Simulation summary

Co2LaAs2 (I4/mmm, no. 139); r2SCAN; formation enthalpy -0.76 eV atom⁻¹
MgFe5V6O24 (P1); r²SCAN+U; formation enthalpy -2.11 eV atom⁻¹
BiSm2Sb (P-6m2, no. 187), no spin; r2SCAN; formation enthalpy -1.27 eV atom⁻¹
Ta2Zn4O9 (C2/c, no. 15); r2SCAN; formation enthalpy -2.31 eV atom⁻¹
LaTaO4 (I41/a); r2SCAN; formation enthalpy -3.51 eV atom⁻¹
Sn2In2Ba3Br2 (P6_3/mmc, no. 194); r²SCAN+rVV10; formation enthalpy -1.29 eV atom⁻¹
MnMo3Si8 (C2/m, no. 12); r2SCAN; formation enthalpy -0.36 eV atom⁻¹
LaNbO4 (P2/c); r²SCAN+rVV10; formation enthalpy -3.46 eV atom⁻¹
Al2La3B3O12 (Ia-3d, no. 230); r2SCAN; formation enthalpy -3.02 eV atom⁻¹
RaCdSiTe4 (Ama2); r²SCAN+rVV10; formation enthalpy -0.79 eV atom⁻¹
Sc3ON2 (P6_3/mmc, no. 194); r2SCAN; formation enthalpy -2.54 eV atom⁻¹
Sn4Cd4AgRh4Li3 (P-43m, no. 215); r²SCAN+rVV10; formation enthalpy -0.33 eV atom⁻¹